Calculated properties

When Pt thermal ALD on the Pt(111) surface with Pt(acac)2 as the precursor and B2H6 as the co-reactant (doses: 10 Pa for 2 s then 100 Pa for 10 s, with 5 s purges, acac: acetylacetonate) is calculated with a mean-field microkinetic model on r²SCAN+rVV10//rev-vdW-DF2 (worse than guessing on published processes) (remark: this model missed its lab check; the model has no sink for the precursor's carbon, so any that stays limits growth; saturation is unsure, as dense layers rebuild the surface; no growth of Pt, with solid B favoured; that may be false, as this functional puts deposition too far uphill), the net Pt growth per cycle (200 °C) is 0.00 atoms/nm² and the net Pt growth per cycle (300 °C) is 0.011 atoms/nm².